Computed values

Compound & Symmetry & Case & Theory & Remark & Result \\
\hline
O-vacancy defect close to the Al$_2$O$_3$ (amorphous)/SnO(001) heterointerface & - & 2.8 Å into the SnO from interface 2, at a site bonded to 4 Sn, Fermi level at the VBM of SnO, against O2 molecules & HSE06+D3(BJ) & one site in one model; not converged with the cell's size; not checked against measurements & formation energy (charge +2) 4.29 eV \\
Zn(C$_2$H$_5$)$_2$ on the (0001) surface of ruthenium precovered with 9.8 oxygen atoms per nm² & - & 1.02 nm² cell & rev-vdW-DF2 & this method missed its lab check on clean surfaces; it may split as it lands & adsorption energy (negative if bound) -1.19 eV \\
amorphous In-Ga-Zn-O (In:Ga:Zn = 2:1:3) & - & In atom (bonded to 5 O; 2.94 Å from the defect) at interstitial H (charge -1; as H on metal; nearest metals In at 1.9 Å, In at 2.5 Å, In at 2.5 Å, Zn at 2.5 Å and Ga at 2.7 Å) & r2SCAN & not checked against measurements; a learned potential made the glass; usually not the lowest form at this charge; without the cell's charged background, about 0.2 eV higher per unit of positive charge; with the core hole its sign may differ & initial-state In 1s binding-energy shift (relative to its element's mean in the defect-free film) -0.23 eV; initial-state In 1s binding-energy shift (relative to the same atom without the defect) -0.01 eV \\
bare InAs(110) & - & band of the antisymmetric Mo-O stretch of O bonded to In and Mo (one mode per cell) at the reacting site after the step MoO2Cl2 → MoO2Cl* + Cl*, 1.6 nm² cell & PBEsol & the product may have lower forms & harmonic wavenumber 859 cm-1 \\
gas-phase reaction Mo(MeCp)(CO)(NO) + Si(CH3)(OSiH3)3 → Mo(Si(OSiH3)3)(MeCp)(CH3)(CO)(NO) & - & second reactant: a molecular model of a methyl; surface modeled: a low-k organosilicate & ωB97X-D3(BJ) & - & activation entropy at 298 K and 1 bar (from separated reactants, singlet path) -221.0 J/(mol K); zero-point contribution to the activation enthalpy (from separated reactants, singlet path) 4.7 kJ/mol \\
Ta3B4 & Immm & (010) top surface, current along [100], single crystal with fully diffuse surfaces & r2SCAN + a Boltzmann size-effect model & not checked against measurements; its bulk resistivity comes from a calculation that missed its lab check & thin-film resistivity at 295 K (5 nm thick) 17.6 μΩ cm; thin-film resistivity at 295 K (10 nm thick) 12.6 μΩ cm; thin-film resistivity at 295 K (20 nm thick) 10.0 μΩ cm \\
alpha-Al$_2$O$_3$ & - & Ni interstitial defect ($\mathrm{Ni_{i}}$), net spin 1 μB at charge -1 and 0 μB at charge -2 & DD-r2SCAN & one charge is never the lowest (negative U); one vibration describes it poorly; such values missed their lab check & Huang Rhys factor (charge -1, from the geometry of charge -2) 43; effective phonon energy (charge -1, along the -1/-2 configuration coordinate) 35 meV; Huang Rhys factor (charge -2, from the geometry of charge -1) 38; effective phonon energy (charge -2, along the -1/-2 configuration coordinate) 59 meV \\
reaction AlH(CH3)2* → Al(CH3)2* + H* on Al-terminated γ-TiAl(110) precovered with 17.5 F per nm² & - & 1.37 nm² cell & harmonic transition-state theory on RPBE//rev-vdW-DF2 & the layer has a lower arrangement that the search missed; the barrier may be too high, as the path starts above the reactants' lowest state; the surface itself rearranges; the layer rearranges into a higher form than its reference, and a lower one may exist; the search may have missed a lower arrangement of the layer; may include a further rebuilding of the surface; any barrier to entering the layer is left out & log10 of the reaction probability per collision from the gas (300 °C, if the layer doesn't block it) -13.6 \\
Al$_3$Sc & Pm$\bar{3}$m & L12 structure, in biaxial tension in (110), equal strains in the plane, free along its normal & r2SCAN & - & strain normal to the plane (at 12% biaxial strain) -3.3 % \\
GaN in the flat-layer P6_3/mmc-type hexagonal structure (planarity imposed), with Li on 4.17% and Ti on 8.33% of cation sites & - & stress-free, one quasi-random Ga42Ti4Li2N48 cell & r2SCAN & the same calculation in HSE06 missed its lab check & calculated band gap (counting any defect levels) 1.89 eV \\
InGaZnO$_4$ & P2/m & Ga antisite on the Zn site adjacent to Li incorporated on the Zn sublattice (GaZn–LiZn), Ga and Zn ordered in rows, charge +1, spin 1/2, about C1 symmetry, nucleus: Ga with 5 O at 1.87 to 2.12 Å, 1.92 Å from the atom with the most spin & r2SCAN on HSE06 geometries & the isotropic part lacks core polarization; in a test radical the isotropic part was over 25% off the all-electron value & isotropic ⁶⁹Ga hyperfine coupling a -78.7 MHz; axial ⁶⁹Ga hyperfine coupling b (A∥ = a + 2b) -1.46 MHz \\
SiO$_2$ on the {0001} faces of 4H-SiC & - & C atom (bonded to 4 Si at 1.86 to 1.91 Å; 3.1 Å from the defect's centre; 3.8 Å into the 4H-SiC from the interface at the Si face (0001) of 4H-SiC) at a C vacancy (charge +2; 6.4 Å into the 4H-SiC from the interface at the Si face (0001) of 4H-SiC) in a stack & r2SCAN ΔSCF on HSE06 geometries & atoms' shifts narrowly missed their lab check; one small model of the interface & core-level C 1s binding-energy shift (relative to the mean line inside the 4H-SiC without the defect) 0.91 eV \\
hydroxylated ($\bar{1}$11) surface of monoclinic HfO$_2$ with 2.3 terminal and 2.3 bridging OH groups per nm² & - & Hf atom (bonded to 12 C) of intact adsorbed HfCp2Me2, coverage 0.76 per nm² & PBEsol ΔSCF on r2SCAN+rVV10 geometries & its lab check passed, but had no case like this; less sure for a transition metal in a compound & core-level Hf 4f7/2 binding-energy shift (relative to the substrate's own line) -0.20 eV \\
SiO$_2$(101) (α-cristobalite, 4.9 single silanols/nm²) & - & band of the bend of OH bonded to Si (mixed with the Si-O stretch of OH bonded to Si; motion of the slab's own bonds; the highest in wavenumber of 3 such; one mode per cell) at the reacting site after the step Ta-O-H* + HfCl4 → Ta-O-HfCl3* + HCl (earlier: TaCl5 binds at O-H and loses Cl as HCl, then H2O replaces the grafted group's Cl with OH, releasing HCl (four times)), 1.6 nm² cell & PBEsol & not checked against measurements; the product may have lower forms; rough, from few k-points & infrared intensity (per cell, summed over both in-plane directions) 190 km/mol \\
Pt & Fm$\bar{3}$m & in tension along [100], other stresses relaxed & r2SCAN & a lower, probably false magnetic state was set aside; sensitive to the electronic smearing & true tensile stress (at 1% tensile strain) 1.26 GPa; true tensile stress (at 2.5% tensile strain) 3.36 GPa; true tensile stress (at 5% tensile strain) 6.96 GPa \\
SiH$_3$Cl(a) → SiH$_2$Cl(a) + H(a) on Si-terminated t-WSi$_2$(112) predosed to a coverage of 8.0 Cl atoms/nm² & - & 1.24 nm² cell & harmonic transition-state theory on rev-vdW-DF2 & this method missed its lab check on clean surfaces' barriers; the layer has a lower arrangement that the search missed; the surface itself rearranges; the layer rearranges into a higher form than its reference, and a lower one may exist; may include a further rebuilding of the surface & log10 of the reaction probability per collision from the gas (300 °C, if the layer doesn't block it) -13.0 \\
amorphous SiO2 on amorphous InGaZnO4 & - & O atom (bonded to 1 Zn at 1.98 Å and 2 In at 2.01 to 2.03 Å; 3.0 Å from the defect's centre; 1.0 Å into the amorphous InGaZnO4 from the interface) at an O vacancy (charge 0; 2.2 Å into the amorphous InGaZnO4 from the interface) in a stack & r2SCAN ΔSCF on HSE06 geometries & atoms' shifts narrowly missed their lab check; one small model of the interface & core-level O 1s binding-energy shift (relative to the same atom without the defect) 0.04 eV \\
gas-phase protolysis Cu(hfac)(cod) + HI → Cu(cod)I + Hhfac & - & Hhfac: hexafluoroacetylacetone (enol), cod: 1,5-cyclooctadiene, hfac: hexafluoroacetylacetonate & r2SCAN-D4//ωB97X-D3(BJ) & the same calculation in ωB97M-V missed its lab check on activation energies & activation enthalpy at 298 K (from separated reactants, singlet path) 14.7 kJ/mol \\
Al$_3$Ir & P6$_3$/mmc & freestanding nanowire (growth direction [10$\bar{1}$0], diameter 0.56 nm), 12 atoms per repeat, as Al9Ir3, 300 K, current along the wire & r2SCAN & not checked against measurements; partly reconstructed from the ideal cut; gapped, so only thermal carriers conduct and the value is very unsure & ballistic conductance 0.142 G₀; ballistic conductance per cross-sectional area 0.0443 ×10¹⁵ S/m²; ratio to the bulk's ballistic conductance per area 0.189; ratio to the bulk's conductivity (at the same constant relaxation time) 0.0362 \\
6-cation-layer CeO$_2$(111) slab (fluorite, Fm-3m) in vacuum & - & 1×2 cell, bare & r2SCAN+rVV10 & not checked against measurements; the k-mesh can miss a band edge & ionisation energy (mean of both faces) 6.62 eV; electron affinity (mean of both faces) 4.48 eV; calculated band gap (counting any surface states) 2.13 eV \\
H_i in the interfacial region of GeO$_2$ on Ge(001) & - & 7.7 Å into the Ge from interface 2, bonded to 2 Ge at charge +1, bonded to 1 Ge at charge -1 & HSE06 & one site in one model; shallow levels aren't counted; its depth differs with its charge & stable charge with the Fermi level at the VBM of Ge 1 e; stable charge with the Fermi level at the CBM of Ge -1 e \\
clean Ta(110) & - & C atom (in C2H6N; bonded to 3 H and N; one of 2 alike) of the adsorbed product of the step Hf(NMe2)4 → Hf(NMe2)3* + NMe2*, coverage 0.81 per nm² & r2SCAN ΔSCF on r2SCAN+rVV10 geometries & not checked against measurements; the product may have lower forms & core-level C 1s binding-energy shift (relative to C bonded to 3 H and N in gaseous Hf(NMe2)4, a mean over 8 such atoms, after adding the adsorbate-free surface's work function) -0.55 eV; initial-state part of the C 1s shift (relative to C bonded to 3 H and N in gaseous Hf(NMe2)4, a mean over 8 such atoms, after adding the adsorbate-free surface's work function) 1.93 eV; final-state (screening) part of the C 1s shift (relative to C bonded to 3 H and N in gaseous Hf(NMe2)4, a mean over 8 such atoms, after adding the adsorbate-free surface's work function) -2.48 eV \\
amorphous In-Ga-Zn-O (In:Ga:Zn = 2:3:1) & - & Ga atom (bonded to 4 O and 1 H; to 4 O without the defect; 1.75 Å from the defect) at an O vacancy holding one H (charge +1; as H on metal; the missing O was bonded to 2 Ga and 1 Zn; nearest metals Ga at 1.7 Å, Zn at 2.2 Å, Ga at 2.2 Å, Zn at 2.8 Å and Ga at 3.2 Å) & r2SCAN & such values missed their lab check; a learned potential made the glass; includes a lasting rearrangement of the glass & quadrupole coupling C_Q of ⁷¹Ga -17.9 MHz; field-gradient asymmetry η 0.64 \\
Pca2_1 ZrO$_2$ (001) slab in vacuum (6 cation layers) & - & polar axis c, 1×2 cell, with 2 × (OH⁻ added on the positive face and H⁺ added on the negative face), doped with 1 N for O and 1 F for O per 53 Å² cell, dopants in the middle layers & PBEsol on r2SCAN+rVV10 geometries & not checked against measurements; sensitive to the arrangement of H; its sign can depend on which middle layer the dopants took & change on doping in the vacuum-level step (polarization's positive face minus polarization's negative face) -0.12 eV \\
cubic Y$_2$O$_3$ & - & Ca incorporated on the Y sublattice adjacent to Ca incorporated on the Y sublattice (CaY–CaY), charge -1, spin 1/2, on the Y site with 6 O at a mean 2.28 Å and the Y site with 6 O at a mean 2.28 Å, about C1 symmetry, nucleus: O with 2 Y at 2.29 to 2.32 Å and 2 Ca at 2.49 to 2.63 Å, with the most spin & PBEsol on HSE06 geometries & this charge is never the stable one & isotropic ¹⁷O hyperfine coupling a -18.4 MHz; axial ¹⁷O hyperfine coupling b (A∥ = a + 2b) -79.4 MHz; quadrupole coupling eQVzz/h of ¹⁷O -9.55 MHz; net spin on the atom (in its Voronoi cell) 0.557 electrons \\
the aqueous cleavage of the Si-H bond of Si(SiH3)3-H (a cluster model of silicon) by HF & - & no further explicit waters, etchant at 1 mol/L, direct path with no adduct & ωB97M-V/SMD//B3LYP-D4 & this method missed its lab check & gas-phase electronic part of the Gibbs energy barrier at 25 °C 151.2 kJ/mol; continuum solvation part of the Gibbs energy barrier at 25 °C -4.2 kJ/mol; zero-point part of the Gibbs energy barrier at 25 °C -1.0 kJ/mol; thermal enthalpy part of the Gibbs energy barrier at 25 °C -1.5 kJ/mol; entropic (-TΔS) part of the Gibbs energy barrier at 25 °C 31.3 kJ/mol \\
β-Si$_3$N$_4$(0001) with surface densities of 6.0 nm⁻² for NH$_2$ and 6.0 nm⁻² for NH & - & band of the Si-N stretch of NH2 bonded to Si (mixed with the motion of the slab's own bonds; 4 modes per cell) at the reacting site before the step N-H* + Hf(MeCp)2Me(OMe) → N-Hf(MeCp)2(OMe)* + CH4, 1.5 nm² cell & r2SCAN+rVV10 & such values missed their lab check in r2SCAN+rVV10 & harmonic wavenumber (intensity-weighted mean) 836 cm-1; harmonic wavenumber with D in place of H 794 cm-1 \\
gas-phase formation of SiH$_2$(NH$_2$)$_2$ and HCl from SiH$_2$ClNH$_2$ and NH$_3$ by protonolysis & - & - & ωB97M-V//ωB97X-D3(BJ) & this method missed its lab check on activation energies; the saddle lies below the separated products & activation enthalpy at 298 K (from separated reactants, singlet path) 33.1 kJ/mol \\
the aqueous cleavage of the Si-O bond of Si(OSiH3)F2-OSiH3 (a cluster model of SiO2) by F⁻ & - & 4 further explicit waters, etchant at 1 mol/L, associative path & ωB97M-V/C-PCM//B3LYP-D4 & this method missed its lab check & Gibbs energy of the reactant complex relative to the separated reactants (25 °C) 22.3 kJ/mol; Gibbs energy of the first transition state relative to the separated reactants (Si-F forms, 25 °C) 22.4 kJ/mol; Gibbs energy of the first intermediate relative to the separated reactants (adduct, 25 °C) -12.7 kJ/mol; Gibbs energy of the second transition state relative to the separated reactants (Si-O forms, 25 °C) 10.3 kJ/mol; Gibbs energy of the second intermediate relative to the separated reactants (adduct, 25 °C) -1.4 kJ/mol; Gibbs energy of the third transition state relative to the separated reactants (3 H transfers, 25 °C) 38.7 kJ/mol \\
interstitial H atom in the vicinity of the a-Y$_2$O$_3$/a-SiO$_2$ interface & - & 3.9 Å into the amorphous SiO2 from interface 1, bonded to 1 O at charge +1, bonded to 1 Si at charge -1, Fermi level at the VBM of amorphous Y2O3, against H2 molecules & HSE06 & one site in one model; not checked against measurements & formation energy (charge +1) -1.55 eV; formation energy (charge 0) 2.28 eV \\
decomposition of surface-bound BH$_3$ to surface-bound BH$_2$ and H on Mo(321) with 7.2 coadsorbed Cl atoms per nm² & - & 1.11 nm² cell & harmonic transition-state theory on r2SCAN+rVV10//rev-vdW-DF2 & the same calculation in rev-vdW-DF2 missed its lab check on clean surfaces' barriers; the layer rearranges into a higher form than its reference, and a lower one may exist & log10 of the backward rate constant in s⁻¹ (300 °C, per site at unit coverages) 7.7 \\
Cu(Me-amd) adsorbed on Al/Cu-terminated η2-CuAl(001) (axes b < c < a) & - & Me-amd: N,N'-dimethylacetamidinate & detailed balance with unit sticking on r2SCAN+rVV10//rev-vdW-DF2 & the same calculation in rev-vdW-DF2 missed its lab check on binding energies & log10 of the desorption rate constant in s⁻¹ (200 °C) -31.8; log10 of the desorption rate constant in s⁻¹ (300 °C) -22.8; log10 of the desorption rate constant in s⁻¹ (400 °C) -16.5 \\